| compound | system | theory | remark | result |
|---|---|---|---|---|
| the reaction CH3CH2C* → CH3CHC* + H* on Si-terminated TaSi2(10-12) | - | RPBE//rev-vdW-DF2 | - | intrinsic activation energy of the surface step, from the adsorbed reactant 0.96 eV |
| the reaction CH3N(CH3)CHO* → CH3N(CH3)CO* + H* on Cu(111) | - | optB88-vdW//rev-vdW-DF2 | the same calculation in rev-vdW-DF2 missed its lab check | intrinsic activation energy of the surface step, from the adsorbed reactant 1.19 eV; apparent activation energy relative to the gas-phase reactant 0.45 eV |
| decomposition of adsorbed Ti(NH)Br$_3$ to adsorbed TiBr$_3$ and adsorbed NH on N/Ti-terminated TiN(100) | - | optB88-vdW//rev-vdW-DF2 | the same calculation in rev-vdW-DF2 missed its lab check | intrinsic activation energy of the surface step, from the adsorbed reactant 2.56 eV |
| reaction Al(N(CH3)2)(CH3)* → Al(CH3)* + N(CH3)2* on W(110) | - | rev-vdW-DF2 | this method missed its lab check | intrinsic activation energy of the surface step, from the adsorbed reactant 0.30 eV |
| step c-[C(CH$_2$CH$_3$)CH$_2$CH$_2$CH$_2$CH$_2$](ad) → c-[C(CH$_2$CH$_3$)CH$_2$CH$_2$CH$_2$CH](ad) + H(ad) on the Si-terminated (011) facet of IrSi (b < a < c) | - | r2SCAN+rVV10//rev-vdW-DF2 | the same calculation in rev-vdW-DF2 missed its lab check | intrinsic activation energy of the surface step, from the adsorbed reactant 1.00 eV |
| reaction cyclo[CH2CH2CHCHCH]* → CpH* + H* on Si-terminated hexagonal MoSi2(10-11) | - | rev-vdW-DF2 | this method missed its lab check | intrinsic activation energy of the surface step, from the adsorbed reactant 0.98 eV |
| the reaction MoOCl* → MoO* + Cl* on Mo(110) | - | optB88-vdW//rev-vdW-DF2 | the same calculation in rev-vdW-DF2 missed its lab check | intrinsic activation energy of the surface step, from the adsorbed reactant 0.39 eV |
| elementary step CH$_3$CCH$_2$* → CH$_2$CCH$_2$* + H* at the Ni/Si-terminated (111) surface of NiSi | - | r2SCAN+rVV10//rev-vdW-DF2 | the same calculation in rev-vdW-DF2 missed its lab check | intrinsic activation energy of the surface step, from the adsorbed reactant 1.67 eV |
| elementary step CHOH* → HCO* + H* at the Al/Sc-terminated (111) surface of Al$_3$Sc | - | rev-vdW-DF2 | this method missed its lab check | intrinsic activation energy of the surface step, from the adsorbed reactant 0.67 eV |
| RuO(OH)(ads) → RuO$_2$(ads) + H(ads) on the Ru(10$\bar{1}$5) surface | - | RPBE//rev-vdW-DF2 | - | intrinsic activation energy of the surface step, from the adsorbed reactant 0.85 eV |
| reaction TiCpCl3* → TiCpCl2* + Cl* on Si-terminated C49-TiSi2(021) (axes a < c < b) | - | optB88-vdW//rev-vdW-DF2 | the same calculation in rev-vdW-DF2 missed its lab check; DFT didn't follow the whole path | intrinsic activation energy of the surface step, from the adsorbed reactant 0.16 eV; apparent activation energy relative to the gas-phase reactant -0.38 eV |
| the reaction Al(N(CH3)2)(C2H5)* → Al(C2H5)* + N(CH3)2* on Al-terminated Al3Ti(110) | - | optB88-vdW//rev-vdW-DF2 | the same calculation in rev-vdW-DF2 missed its lab check | intrinsic activation energy of the surface step, from the adsorbed reactant 0.79 eV |
| breakup of surface-bound CH$_3$CH$_2$CH$_2$C into an adsorbed CH$_3$CH$_2$CHC fragment and one hydrogen adatom on the scandium/silicon-terminated (010) face of ScSi (c the shortest axis, b the longest) | - | optB88-vdW//rev-vdW-DF2 | the same calculation in rev-vdW-DF2 missed its lab check; the program warned about an electronic state | intrinsic activation energy of the surface step, from the adsorbed reactant 0.70 eV |
| reaction Al(acac)(CH3)* → Al(acac)* + CH3* on Rh(111) | acac: acetylacetonate | r2SCAN+rVV10//rev-vdW-DF2 | the same calculation in rev-vdW-DF2 missed its lab check; the slab's lower magnetic state isn't used | intrinsic activation energy of the surface step, from the adsorbed reactant 0.72 eV |
| TiBr$_3$(ads) → TiBr$_2$(ads) + Br(ads) on TiSi(210) (Si termination, b < c < a setting) | - | RPBE//rev-vdW-DF2 | - | intrinsic activation energy of the surface step, from the adsorbed reactant 0.53 eV |
| dissociation of adsorbed SiBrN(CH$_3$)$_2$ into adsorbed N(CH$_3$)$_2$ and SiBr on the Si-terminated NbSi$_2$(10$\bar{1}$2) surface | - | optB88-vdW//rev-vdW-DF2 | the same calculation in rev-vdW-DF2 missed its lab check | intrinsic activation energy of the surface step, from the adsorbed reactant 0.41 eV |
| CH$_3$CH(O)CH$_2$N(CH$_2$)CH$_2$* → CH$_3$CH(O)CH$_2$NCH$_2$* + CH$_2$* step on the Ni-terminated (100) facet of δ-Ni$_2$Si, indexed with b < a < c | - | RPBE//rev-vdW-DF2 | - | intrinsic activation energy of the surface step, from the adsorbed reactant 1.37 eV |
| reaction TaH(Cp)* → Ta(Cp)* + H* on N-terminated ε-TaN(10-11) | - | optB88-vdW//rev-vdW-DF2 | the same calculation in rev-vdW-DF2 missed its lab check | intrinsic activation energy of the surface step, from the adsorbed reactant 0.57 eV |
| dissociation of Si(CH$_3$)$_2$(OC(CF$_3$)(CHC(CF$_3$)(O)))* into Si(CH$_3$)(OC(CF$_3$)(CHC(CF$_3$)(O)))* and CH$_3$* on Ir(111) | - | optB88-vdW//rev-vdW-DF2 | the same calculation in rev-vdW-DF2 missed its lab check | intrinsic activation energy of the surface step, from the adsorbed reactant 0.49 eV |
| the reaction Pt(CH3)(CO)* → Pt(CH3)* + CO* on Si-terminated PtSi(011) (axes b < a < c) | - | optB88-vdW//rev-vdW-DF2 | the same calculation in rev-vdW-DF2 missed its lab check; a pose with a barely broken bond is lower | intrinsic activation energy of the surface step, from the adsorbed reactant 0.93 eV |
| reaction Al(iPr-amd)I2* → AlI2* + iPr-amd* on Al-terminated θ-CuAl2(001) | iPr-amd: N,N'-diisopropylacetamidinate | r2SCAN+rVV10//rev-vdW-DF2 | the same calculation in rev-vdW-DF2 missed its lab check; the saddle has no imaginary mode on a rigid slab; the surface itself rearranges; further bonds break past the saddle | intrinsic activation energy of the surface step, from the adsorbed reactant 1.58 eV; apparent activation energy relative to the gas-phase reactant 0.09 eV |
| decomposition of adsorbed CH$_3$NH$_2$ to adsorbed CH$_3$ and adsorbed NH$_2$ on Al/Rh-terminated RhAl(110) | - | RPBE//rev-vdW-DF2 | - | intrinsic activation energy of the surface step, from the adsorbed reactant 2.20 eV; apparent activation energy relative to the gas-phase reactant 1.71 eV |
| elementary step NCH$_2$CH$_2$N* → NCH$_2$CHN* + H* at the Al/Ni-terminated (110) surface of NiAl | - | r2SCAN+rVV10//rev-vdW-DF2 | the same calculation in rev-vdW-DF2 missed its lab check | intrinsic activation energy of the surface step, from the adsorbed reactant 0.89 eV |
| SiH$_2$F* dissociation to SiH$_2$* + F* over the Ru/Si-terminated CsCl-type RuSi(110) slab | - | r2SCAN+rVV10//rev-vdW-DF2 | the same calculation in rev-vdW-DF2 missed its lab check; the top lies below the separated reactants or products | intrinsic activation energy of the surface step, from the adsorbed reactant 0.97 eV |
| CH$_3$CH$_2$I(ads) → C$_2$H$_5$(ads) + I(ads) on the Co(0001) surface | - | optB88-vdW//rev-vdW-DF2 | the same calculation in rev-vdW-DF2 missed its lab check; the barrier may be too low, as DFT didn't follow the whole path | intrinsic activation energy of the surface step, from the adsorbed reactant 0.25 eV; apparent activation energy relative to the gas-phase reactant -0.82 eV |
| the reaction MoO2(HBr)(NH2)* → MoO2(NH2)* + HBr* on Mo/N-terminated β-Mo2N(001) | - | RPBE//rev-vdW-DF2 | only an estimate, as no saddle converged; further bonds break past the saddle | intrinsic activation energy of the surface step, from the adsorbed reactant 0.09 eV |
| dissociation of adsorbed Al(C$_2$H$_5$)I into adsorbed AlI and C$_2$H$_5$ on the Al-terminated Al$_3$Ta(110) surface | - | r2SCAN+rVV10//rev-vdW-DF2 | the same calculation in rev-vdW-DF2 missed its lab check; the saddle has no imaginary mode on a rigid slab | intrinsic activation energy of the surface step, from the adsorbed reactant 0.90 eV |
| elementary step SiFI$_2$* → SiFI* + I* at the Co/Si-terminated (100) surface of CoSi | - | RPBE//rev-vdW-DF2 | - | intrinsic activation energy of the surface step, from the adsorbed reactant 0.23 eV |
| reaction cyclo[CH(SiI$_2$)CHCHCHCH]* → (Cp)* + SiI$_2$* on Si-terminated CoSi$_2$(111) | - | optB88-vdW//rev-vdW-DF2 | the same calculation in rev-vdW-DF2 missed its lab check | intrinsic activation energy of the surface step, from the adsorbed reactant 0.52 eV |
| Al(iPr-amd)(CH$_3$)* → Al(CH$_3$)* + iPr-amd* on Al/Co-terminated CoAl(110) | iPr-amd: N,N'-diisopropylacetamidinate | r2SCAN+rVV10//rev-vdW-DF2 | the same calculation in rev-vdW-DF2 missed its lab check; the slab's lower magnetic state isn't used | intrinsic activation energy of the surface step, from the adsorbed reactant 0.31 eV |
| the reaction SiN(CH3)2* → N(CH3)2* + Si* on Si-terminated Mo5Si3(110) | - | rev-vdW-DF2 | this method missed its lab check | intrinsic activation energy of the surface step, from the adsorbed reactant 1.08 eV |